Calculated properties

According to hybrid DFT (HSE06), a tungsten atom occupying a titanium lattice site (WTi) in rutile TiO₂ (P4₂/mnm) (spin-polarized, total moment 1 μB at charge state +1 and 2 μB at charge state 0) (remark: depends on the cell's size; the host also self-traps holes; such energies were too low in their lab check) has an Eem^vert (h⁺ capture, initial q = 0) of 2.19 eV. According to r²SCAN ΔSCF on HSE06 geometries, an O atom (bonded to 1 Si at 1.64 Å, 1 Hf at 2.16 Å and 1 Zr at 2.20 Å; 3.1 Å from the defect's centre; 0.1 Å into the orthorhombic Hf0.5Zr0.5O2 from the interface) at an O vacancy with added 2 H (charge +2; at the interface) in a stack of orthorhombic-phase (100) Hf₀.₅Zr₀.₅O₂ on top of a-SiO₂ (remark: atoms' shifts narrowly missed their lab check; one small model of the interface; the alloy is an ordered stand-in) has an O 1s BE shift with respect to the mean line of pristine o-Hf₀.₅Zr₀.₅O₂ of 1.19 eV. According to rev-vdW-DF2 with HSE06 band edges, a boron atom occupying a selenium lattice site (BSe) in As₂Se₃ (C2/m) (at the 4i position with 3 As nearest neighbours, average bond length 2.64 Å, with elemental reservoirs) (remark: a lower state may be missing; not checked against measurements) has a defect formation enthalpy with the Fermi energy at midgap of 1.96 eV and a defect charge state q (EF at midgap) of 1 e. According to r²SCAN+rVV10, a single Zn adatom at an A step (with a square microfacet) of Os(0001) has a first-neighbor distance to Os at the foot of the step of 2.60 Å, a Bader charge at the step's foot of 0.31 e and a magnitude of the Hirshfeld spin moment at the step's foot of 0.00 Bohr magnetons. At the HISS level, oxygen vacancy (V_O) close to the interface between amorphous La₂O₃ and amorphous HfO₂ (1.5 Å from interface 2 in a-La₂O₃, coordinated by 1 Hf and 2 La) (remark: one site in one model; shallow levels aren't counted; a lower structure may be missing) shows an energetically favored charge state with the Fermi level at the top of the valence band of amorphous La₂O₃ of 2 e and a stable charge state at the CBM of amorphous La₂O₃ of 0.00 e. According to DFT (r2SCAN), a Ga atom (bonded to 4 O; 3.58 Å from the defect) at an O vacancy holding two H (charge 0; as two H on metals; the missing O was bonded to 1 In and 2 Ga; nearest metals Ga at 1.6 Å, Ga at 2.1 Å, In at 2.4 Å, Ga at 3.2 Å and Ga at 3.6 Å) in amorphous In-Ga oxide (In:Ga = 1:5) (remark: not checked against measurements; a learned potential made the glass; with the core hole its sign may differ) has a Ga 1s XPS binding energy shift (initial-state approximation) referenced to the mean of all Ga sites in the defect-free film of -0.03 eV and a Ga 1s BE shift (initial state only, same atom, defective minus pristine) of 0.01 eV. According to r²SCAN ΔSCF, a fluorine atom occupying an oxygen lattice site paired with an aluminum atom occupying a germanium lattice site (FO–AlGe) in alpha-quartz GeO₂ (charge 0, atom: F with 1 Ge at 1.82 Å and 1 Al at 1.87 Å, part of the defect) (remark: such values missed their lab check, which had only other elements) has a F 1s BE shift referenced to the fluorine-on-oxygen defect with charge +1 of -0.62 eV, an initial-state F 1s binding-energy shift with respect to the F_O defect with charge +1 of -1.01 eV and a final-state screening term in ΔEB(F 1s) relative to F_O(q = +1) of 0.39 eV. According to optB88-vdW//rev-vdW-DF2, the dissociation of adsorbed CH₃CH(CH₃)OH into adsorbed CH₃C(CH₃)OH and H on CH₃-precovered Ru(0001) (5.9 CH₃ per nm²) (in-plane cell area 1.02 nm²) (remark: the same calculation in rev-vdW-DF2 missed its lab check on clean surfaces' barriers) has an activation energy from the adsorbed reactant of 1.28 eV, a TS energy vs. gas-phase reactant of 0.48 eV and a difference in gas-referenced transition-state energy between the covered and clean surfaces (covered − clean) of 0.52 eV. At the DFT (r2SCAN) level, a silicon atom occupying an yttrium lattice site paired with a nitrogen atom occupying an oxygen lattice site (SiY–NO) in cubic Y₂O₃ (charge +2, C1 symmetry, local vibrational mode: the highest of 5, shared by the defect's Si and N) (remark: its lab check passed, but had no case like this) shows a ²⁸Si→³⁰Si isotope shift of the harmonic frequency for the defect's Si atom of -9.3 cm-1, a harmonic wavenumber shift Δν for ¹⁵N-for-¹⁴N substitution at the defect's nitrogen atom of -16.6 cm-1 and a ¹⁶O → ¹⁸O isotope shift of the harmonic frequency for an O atom 1.67 Å from the defect Si atom of -1.5 cm-1. At the DFT (PBEsol) level, the band of the N-H stretch of NH bonded to Hf and Si (one mode per cell) at the reacting site after the step N-H* + N-Hf(NH2)3* → (N)2Hf(NH2)2* + NH3 (earlier: HfCl4 binds at N-H and loses Cl as HCl, then NH3 replaces the grafted group's Cl with NH2, releasing HCl (three times)) on β-Si₃N₄(0001) surface terminated with 6.0 NH₂ and 6.0 NH per nm² (in-plane cell area of 1.5 nm²) (remark: such values missed their lab check in r2SCAN+rVV10; the product may have lower forms) shows an ω_harm of 3374 cm-1. At the r²SCAN+rVV10 level, the reaction O-SiH3* + MeNH2 → O-SiH2(NHMe)* + H2 (co-reactant's ligand exchange; following O-H* + SiH3(NiPr2) → O-SiH3* + HNiPr2; the grafted Si is bonded to one O of the surface) on α-cristobalite SiO2(101) with 4.9 single silanols per nm² (1.63 nm² cell) (remark: not checked against measurements) shows an E_ads before reaction (negative = bound) of -0.91 eV, an energy of the separated products relative to the separated reactants of -0.85 eV, an overall reaction energy at the most favourable site found (isolated reactants → isolated products) of -0.98 eV, an energy change on going from infinitely separated reactants to surface-bound products, before any desorb of -0.90 eV and a ΔE_des (gaseous product) of 0.05 eV. According to hybrid DFT (HSE06), a fluorine atom occupying an oxygen lattice site (FO) in hexagonal La₂O₃ (P3̄m1) (at the O site with 6 La neighbors (average distance 2.73 Å), spin moment 1 μB in the 0 charge state and 0 μB in the -1 charge state, with the -1 charge state in a metastable structure) (remark: from an extrapolated curve; such values missed their lab check) has a Franck–Condon relaxation energy in charge state -1 after a vertical transition from charge state 0 of 0.58 eV and an electron–phonon coupling strength (Huang–Rhys factor) in charge state -1, from the geometry of charge state 0 of 17. At the HSE06 ΔSCF on r²SCAN+rVV10 geometries level, a surface Al atom (bonded to 3 N, and to W of the adsorbate; 0.1 Å above the adsorbate-free surface's top heavy atom) beside reacted W(CO)6 (split into C6O5W (on Al and N) and O (on Al)) on clean (101̄0)-oriented AlN surface (coverage 1.08 × 10¹⁴ cm⁻²) (remark: its lab check passed, but had no case like this; other products may be lower) shows an Al 2p3/2 CLS relative to the substrate component of 1.19 eV. According to r²SCAN on r²SCAN+rVV10 geometries, the adsorbed product of the step Ti(OiPr)4 → Ti(OiPr)3* + OiPr* on bare w-ZnO(101̄0) (coverage 0.75 × 10¹⁴ cm⁻²) (remark: the product may have lower forms) has a vacuum level (VL) shift due to the adsorbate, referenced to the adsorbate-free surface of -1.11 eV. According to DFT (r2SCAN), a Zn atom (bonded to 4 O at 1.96 to 2.03 Å) in amorphous In-Zn-O with In:Zn = 1:5 (no defects, quench #3) (remark: such values missed their lab check; a learned potential made the glass) has an electric quadrupole interaction constant C_Q(⁶⁷Zn) of 10.6 MHz and an EFG asymmetry parameter η of 0.85. According to ωB97X-D3(BJ), gaseous RuH(cod)Cl(CO)2 (cod: 1,5-cyclooctadiene) has a μ of 5.97 D. At the LAK on r²SCAN geometries level, an O atom (bonded to 1 Ga and 2 Zn; 3.18 Å from the defect) at an O vacancy (charge 0; the missing O was bonded to 1 Ga and 3 Zn; nearest metals Zn at 1.6 Å, Ga at 1.6 Å, Zn at 2.4 Å, Zn at 2.4 Å and Ga at 3.2 Å) in amorphous Ga-Zn-O with Ga:Zn = 1:5 (remark: such values missed their lab check; a learned potential made the glass) shows a ¹⁷O quadrupolar coupling constant C_Q of 5.49 MHz. According to r²SCAN ΔSCF, an In atom (with a share of the trapped electrons; neighbours O at 2.14, 2.20, 2.20, 2.28 and 2.30 Å; nearest metal In at 3.14 Å; 2.22 Å from the defect) at an O vacancy (charge 0; the missing O was bonded to 4 In; nearest metals In at 2.0 Å, In at 2.2 Å, In at 2.5 Å, In at 2.5 Å and In at 3.4 Å) in glassy In₂O₃ (remark: not checked against measurements; a learned potential made the glass; it may ionize in a larger cell) has an In 3d binding energy relative to the average for indium in the defect-free film of -0.48 eV. According to ωB97M-V/SMD//B3LYP-D4, the aqueous-phase reaction of HF₂⁻ and NH₄⁺ with the silicon cluster model SiH(OH)₂-SiH₃ that breaks the Si–Si bond (3 additional explicit water molecules, 1 M preassociated etchant, associative pathway) (remark: this method missed its lab check) has a ΔG‡ component at 25 °C from the electronic energy in vacuum of 16.8 kJ/mol, a continuum solvation correction ΔΔG_solv to the free-energy barrier at 25 °C of -15.8 kJ/mol, a ZPE contribution to ΔG‡ at 25 °C of 6.7 kJ/mol, a thermal enthalpy term in the activation free energy at 25 °C of -1.3 kJ/mol and a -TΔS term in the Gibbs free energy barrier at 25 °C of 52.5 kJ/mol. According to DFT (PBEsol), tetragonal (P42/nmc) Hf0.5Zr0.5O2 with Sn on 6.25% of the cation sites (clamped to the polar phase's (111) plane at -2% biaxial strain, in its own lowest orientation, one quasi-random Hf15Zr15Sn2O64 cell) (remark: not checked against measurements; the tetragonal cell is distorted, and is tetragonal only on average) has an ε∞ (mean) of 5.17. At the hybrid DFT (HSE06) level, C on Si's site near the interface of nitrided SiO2 on 4H-SiC(11-20) (3.7 Å into the 4H-SiC from interface 1, at a site bonded to 4 C) (remark: one site in one model; shallow levels aren't counted) shows a stable charge state in the p-type limit (EF at the top of the 4H-SiC valence band) of 1 e and a thermodynamically stable charge state with the Fermi level at the 4H-SiC CBM of 0.00 e. At the binary-encounter-Bethe (BEB) theory on G0W0 levels//ωB97X-D3(BJ) level, gaseous BCl3 (name: boron trichloride) (remark: not checked against measurements) shows a k_ion (Maxwellian electrons, kBT = 2 eV) of 1.5e-16 m³/s, a k_ion (Maxwellian electrons, kBT = 3 eV) of 1.6e-15 m³/s, a k_ion (Maxwellian electrons, kBT = 5 eV) of 1.3e-14 m³/s and a k_ion (Maxwellian electrons, kBT = 10 eV) of 7.6e-14 m³/s. At the PBE0-D3(BJ)/SMD//B3LYP-D4 level, SiH₃–GeH₃ + H2O (aqueous Si–Ge cleavage assisted by NH₃, SiGe cluster model) (extra explicit H2O: 3, etchant: 1 mol/L, pathway: direct, no adduct) (remark: this method missed its lab check; the change with temperature is unreliable; ωB97M-V's barriers for Ge and SiGe are far above those from measured etch rates) shows a per-bond log10 TST rate (rate in s⁻¹) for 1 M etchant at T = 80 °C of 2.0. At the rev-vdW-DF2//r²SCAN+rVV10 level, the reaction Ni(NH3)2* + 2 F* → Ni vacancy + NiF2(NH3)2(g) at a top Ni atom (originally bonded to 5 F) on NiF₂(110) facet (surface area of 1.20 nm² per cell) (remark: not checked against measurements; a structure isn't fully relaxed; another spin state is close in energy; its electronic state is in doubt) shows an energy change on desorption of the etch product of 3.42 eV. According to DFT (PBEsol), phosphorus at a substitutional site paired with indium at a substitutional site (PGe–InGe) in Ge (at the measured lattice, charge 0, C3v symmetry, local vibrational mode: the highest of 2, 2-fold degenerate) has a harmonic vibrational frequency (64-site supercell, single k-point) of 341 cm-1. At the harmonic transition-state theory on r²SCAN+rVV10//rev-vdW-DF2 level, the surface reaction RuHCl(CO)₃(ads) + H(ads) → RuCl(CO)₃(ads) + H₂(ads) on Al/Ru-terminated RuAl(110) (remark: the same calculation in rev-vdW-DF2 missed its lab check on barriers; only an estimate, as no saddle converged; the slab's lower magnetic state isn't used) shows a log10 of the forward rate constant in site⁻¹ s⁻¹ at 200 °C and unit coverages of -2.0, a log10 of the forward rate constant in site⁻¹ s⁻¹ at 300 °C and unit coverages of 1.0, a log10 of the forward rate constant in site⁻¹ s⁻¹ at 400 °C and unit coverages of 3.0 and a log10(k_rev/s⁻¹) at 300 °C, per site at unit coverages of 0.3. According to PBEsol on HSE06 geometries, a beryllium atom occupying a silicon lattice site paired with an arsenic atom occupying a silicon lattice site (BeSi–AsSi) in 4H-SiC (P6₃mc) (4H polytype, charge 0, spin 1/2, on the hexagonal site of Si and the quasi-cubic site of Si, about C1 symmetry, nucleus: Si with 4 C at 1.86 to 1.90 Å, 1.86 Å from the atom with the most spin, the 2nd highest in isotropic coupling's size of 3 such) has an integrated spin magnetization in the atom's Voronoi volume of 0.009 electrons. At the HSE06-D3(BJ)//r²SCAN+rVV10 level, the reaction O-H* + ZnMe2 → O-ZnMe* + CH4 (first ligand exchange) on amorphous InGaZnO4 with 6.9 OH per nm² (1.16 nm² cell) (remark: one patch of a glass that a learned potential made) shows a theoretical pre-reaction bandgap of the thin slab with surface states included of 3.01 eV, an energy of the slab's highest occupied state with respect to vacuum prior to reaction of -6.69 eV, an energy of the slab's lowest unoccupied state relative to the vacuum level before reaction of -3.68 eV, a theoretical thin-slab band gap with surface states for the activated complex of 2.98 eV, a theoretical final-state band gap Eg of the thin slab (with surface states, without any gas-phase product) of 2.94 eV and a position of the slab's highest filled level on the vacuum scale following the reaction and release of any volatile product of -6.62 eV. At the HSE06 on r²SCAN geometries level, an ordered alloy with Si on 1 of 8 P sites in InP (F4̄3m) (electrically neutral F4̄3m cell of In₈P₇Si, tensile test along [111], fully relaxed apart from the imposed strain) (remark: not checked against measurements; a rough estimate, from a coarse k-mesh; earlier instabilities weren't tested) shows an estimated ideal tensile strength σ_ideal at the r2SCAN peak-stress strain of 12.1 GPa. According to rev-vdW-DF2, atomic P on Rh(100) has a nearest surface Rh distance from adsorbate P of 2.29 Å. According to r²SCAN+rVV10//rev-vdW-DF2, the reaction Al(N(CH3)2)3* → Al(N(CH3)2)2* + N(CH3)2* on Al/Cu-terminated θ-CuAl2(101) (remark: the same calculation in rev-vdW-DF2 missed its lab check) has an activation energy from the adsorbed reactant of 0.50 eV and a TS energy vs. gas-phase reactant of -2.20 eV. At the rev-vdW-DF2 level, a bilayer of GaSe-type GaInS2 (S-In-Ga-S from the bottom) on GaSe in AbbA BaaB stacking (bottom-up stacking notation, uppercase anions, strained into a commensurate 1×1 cell) (remark: not checked against measurements; sensitive to the choice of valence shells) shows an interlayer distance between facing atomic planes of 3.137 Å.